Calculated properties

r2SCAN+rVV10//rev-vdW-DF2 run on the reaction SiOC(CH3)(CHC(CH3)(O))* → acac* + Si* on Sc/Si-terminated ScSi(010) (axes c < a < b), acac: acetylacetonate (remark: not checked against measurements) finished: reaction energy (each species adsorbed separately) = -1.03 eV
RPBE//rev-vdW-DF2 run on dissociation of adsorbed N2H4 into 2 adsorbed NH2 on Ru(10-15) at an O precoverage of 8.9 nm⁻², 1.35 nm² of surface per periodic cell (remark: not checked against measurements; the layer rearranges into a higher form than its reference, and a lower one may exist; the search may have missed a lower arrangement of the layer) finished: reaction energy (each species adsorbed separately) = -1.90 eV
r2SCAN+rVV10 run on OH-covered bixbyite In2O3(111), bridging OH site density 3.4 per nm², reaction O-H* + InMe2(dmp) → O-InMe(dmp)* + CH4 (first ligand exchange; dmp = 3-dimethylaminopropyl), 1.78 nm² cell (remark: not checked against measurements) finished: reaction energy (from the separated reactants to the separated products) = -1.66 eV, reaction energy (from the separated reactants to the separated products, at the best site found) = -2.21 eV, reaction energy (from the separated reactants to the adsorbed products, before desorption) = -1.90 eV, desorption energy of the gaseous product = 0.25 eV
RPBE//rev-vdW-DF2 run on elementary step AlH3Cl(ads) + Cu(ads) → AlH2Cl(ads) + CuH(ads) on η2-CuAl(001) (Al/Cu termination, axes b < c < a) (remark: this method puts whole depositions too far uphill) finished: reaction energy (each species adsorbed separately) = -0.31 eV
optB88-vdW//rev-vdW-DF2 run on HfNF2* → HfF2* + N* on the Hf/N-terminated HfN(100) surface (remark: this method puts whole depositions too far uphill) finished: reaction energy (each species adsorbed separately) = 2.17 eV
ωB97M-V//r2SCAN+rVV10 run on (110) MgF2, ligand transfer F* + SiCl4 → Cl* + SiFCl3, which hands Cl to a top Mg atom (originally bonded to 5 F), 1.58 nm² cell (remark: not checked against measurements; the ligand ends on another atom) finished: reaction energy (from the separated reactants to the separated products) = -0.20 eV, desorption energy of the gaseous product = 0.22 eV
r2SCAN+rVV10//rev-vdW-DF2 run on the reaction NiI* → Ni* + I* on Al-terminated Ni2Al3(10-11) (remark: this method puts whole depositions too far uphill) finished: reaction energy (each species adsorbed separately) = 0.40 eV
rev-vdW-DF2 run on the reaction SiH2I2* → SiH2I* + I* on Ni/Si-terminated NiSi(111) precovered with 5.2 I per nm², 1.16 nm² cell (remark: not checked against measurements; it may split as it lands; the layer rearranges into a higher form than its reference, and a lower one may exist; an adsorbed state may be short-lived) finished: reaction energy (each species adsorbed separately) = 0.23 eV
optB88-vdW//rev-vdW-DF2 run on fragmentation of surface-bound CHCHCHCCCH into surface-bound CHCHCHCC and CH on the silicon-terminated (10-11) face of MoSi2 in its hexagonal form (remark: not checked against measurements) finished: reaction energy (each species adsorbed separately) = -0.17 eV
rev-vdW-DF2//r2SCAN+rVV10 run on (111) face of β-PbF2, ligand transfer F* + SiCl2(CH3)2 → Cl* + SiFCl(CH3)2, which hands Cl to a top Pb atom (originally bonded to 7 F), 1.35 nm² cell (remark: not checked against measurements; may include a rearrangement of the surface) finished: reaction energy (from the most strongly bound state found to the separated products) = 0.60 eV
PBE0-D3(BJ) on r2SCAN+rVV10 geometries run on amorphous SnO2, reaction Sn-O + NH3 → Sn-NH2 + H-O of one molecule with one Sn-O bond, at one 2.05 Å bond picked for a low transition state, with the attacked Sn bonded to 5 O, and the leaving O to 3 Sn at angles of 106° and 126° to the bond (remark: the same calculation in r2SCAN+rVV10 missed its lab check on reaction energies; a learned potential made the glass; other bonds change too; the search is unsure in glasses with a metal; the attacked bond doesn't fully break) finished: reaction energy (from the free gas and the empty glass, negative if favourable) = -0.27 eV
r2SCAN+rVV10//rev-vdW-DF2 run on decomposition of surface-bound SiH2Cl2 to surface-bound SiHCl2 and H on Si-terminated IrSi(011) (b < a < c) bearing an Cl precoverage of 8.9 per nm², 1.57 nm² cell (remark: not checked against measurements; the layer rearranges into a higher form than its reference, and a lower one may exist; an adsorbed state may be short-lived) finished: reaction energy (each species adsorbed separately) = -0.95 eV
RPBE//rev-vdW-DF2 run on Rh(CH2CHCH2)(CO)2* + O* → Rh(CO)2* + CH2CH(CH2)O* step on the (100) surface of Rh (remark: this method puts whole depositions too far uphill) finished: reaction energy (each species adsorbed separately) = 0.11 eV
rev-vdW-DF2 run on the reaction HfCpCl3* + SiCl3* → HfCpCl2* + SiCl4* on Si-terminated HfSi(210) (axes b < c < a) (remark: this method puts whole depositions too far uphill) finished: reaction energy (each species adsorbed separately) = 1.93 eV
r2SCAN on r2SCAN+rVV10 geometries run on SiBCN glass (H atomic fraction 8%, model stoichiometry Si28B24N54C8H10), reaction Si-N + CH3OH → Si-OCH3 + H-N of one molecule with one Si-N bond, at one 1.75 Å bond picked as typical, with the attacked Si bonded to 4 N, and the leaving N to 3 Si at angles of 99° and 125° to the bond (remark: the same calculation in r2SCAN+rVV10 missed its lab check on reaction energies; the glass is a bond-switching model; other bonds change too; this glass's gap and easiest reactions may be those of defects; the attacked bond doesn't fully break) finished: reaction energy (from the free gas and the empty glass, negative if favourable) = 3.17 eV
rev-vdW-DF2 run on the reaction Ni(tmeda)Cl2* → Ni(CH3N(CH3)CH2CHN(CH3)CH3)Cl2* + H* on Ni(111), tmeda: tetramethylethylenediamine (remark: this method puts whole depositions too far uphill) finished: reaction energy (each species adsorbed separately) = -0.78 eV
optB88-vdW//rev-vdW-DF2 run on the reaction Ti(N(CH3)2)2Cl2* + SiCl3* → Ti(N(CH3)2)2Cl* + SiCl4* on Si-terminated C49-TiSi2(021) (axes a < c < b) (remark: this method puts whole depositions too far uphill) finished: reaction energy (each species adsorbed separately) = 0.79 eV
rev-vdW-DF2 run on TiF4(ads) → TiF3(ads) + F(ads) on Ti5Si3(0001) with mixed Si/Ti termination (remark: this method puts whole depositions too far uphill; the program warned about an electronic state) finished: reaction energy (each species adsorbed separately) = -1.25 eV
PBE0-D3(BJ) on r2SCAN+rVV10 geometries run on hydrogenated amorphous carbon (a-C:H) with 36% H (modelled as C96H54), reaction C=C + NH3 → C(NH2)-CH of one molecule with one C=C bond, at one 1.35 Å bond picked as typical, with the attacked C bonded to 3 C, and the double bond's other C to 1 H and 2 C at angles of 120° and 124° to the bond (remark: the same calculation in r2SCAN+rVV10 missed its lab check on reaction energies; the glass is a bond-switching model) finished: reaction energy (from the free gas and the empty glass, negative if favourable) = 0.65 eV
RPBE//rev-vdW-DF2 run on the reaction cyclo[C(CH)CCHCHCH]* → cyclo[CCCHCHCH]* + CH* on Si-terminated ZrSi2(021) (axes c < a < b) (remark: not checked against measurements) finished: reaction energy (each species adsorbed separately) = 0.09 eV
HSE06-D3(BJ)//r2SCAN+rVV10 run on α-cristobalite SiO2(101) at a hydroxyl coverage of 4.9 nm⁻² (one OH per silanol Si), reaction O-SiH2(NEt2)* + OH → O-SiH2(NEtCHMe)* + H2O (hydrogen abstraction by a radical; following O-H* + SiH2(NEt2)2 → O-SiH2(NEt2)* + HNEt2; the grafted Si is bonded to one O of the surface), 1.63 nm² cell (remark: not checked against measurements) finished: reaction energy (from the separated reactants to the separated products) = -1.12 eV, reaction energy (from the separated reactants to the adsorbed products, before desorption) = -1.34 eV, desorption energy of the gaseous product = 0.22 eV
r2SCAN+rVV10//rev-vdW-DF2 run on the reaction CH3CH2CH3* → CH3CH2CH2* + H* on Ir(100) (remark: not checked against measurements) finished: reaction energy (each species adsorbed separately) = -0.52 eV
HSE06-D3(BJ)//r2SCAN+rVV10 run on β-phase Si3N4(0001) with mixed surface termination, 6.0 NH2 plus 6.0 NH per nm², etch step (*N)2TiF2 + HF(g) + H2O(g) → (*N)TiF3 + *NH + H2O(g) (HF breaking the Ti-N back bond, with H2O as the proton's relay; once the site has reacted with 1 HF; Ti in place of the reacting Si atom; the site also has a dative bond to *NH2), 1.50 nm² cell (remark: not checked against measurements) finished: reaction energy (from the separated reactants to the separated products) = -0.72 eV, reaction energy (from the separated reactants to the adsorbed products, before desorption) = -1.22 eV
rev-vdW-DF2 run on CH2C(O)CHCC(ads) → CHC(O)CHCC(ads) + H(ads) on RuAl(110) with mixed Al/Ru termination (remark: not checked against measurements) finished: reaction energy (each species adsorbed separately) = 0.09 eV